DFT results

When FeReF7 (Cm, monoclinic) is calculated with r2SCAN+U, the density is 5.00 g/cc.

When ordered K0.5Li0.5F (I41/amd, tetragonal) is calculated with HSE06, the net magnetic moment μ is 0.0 Bohr magnetons per atom.